Computed values

According to r2SCAN, Y3ScMg4 [P4/mmm] has a log moment slope with log volume of 1.07 and a hydrostatic bulk modulus of 45.4 GPa.

At the r2SCAN level, La2MnGe3 [Pmm2] shows a log moment slope with log volume of 0.45 and a hydrostatic bulk modulus of 69.3 GPa.

At the r2SCAN level, Ba3Au4In2Ga2 [P-3m1] shows a log moment slope with log volume of 1.98 and a hydrostatic bulk modulus of 44.4 GPa.

According to r²SCAN+rVV10, La5Au2O2 [Fmmm] has a log moment slope with log volume of -0.65 and a hydrostatic bulk modulus of 72.2 GPa.